Computed values

CdZn$_3$O$_4$ in P$\bar{4}$3m, S-for-O substitution (S$_{\mathrm{O}}$), site fraction 1/16 by r2SCAN meta-GGA → a-axis lattice constant 4.737 angstrom, average distance from the dopant site to its 4 nearest neighbors 2.318 angstrom, ΔV$_{atom}$/V$_{atom}$ 2.945 %
MgLaSc2Pd4 in R-3m, Hf substituting for Sc, 1 in 8 by r2SCAN meta-GGA → a-axis lattice constant 4.559 angstrom, c-axis lattice parameter 26.47 angstrom, average distance from the dopant site to its 7 nearest neighbors 2.746 angstrom, ΔV$_{atom}$/V$_{atom}$ 0.194 %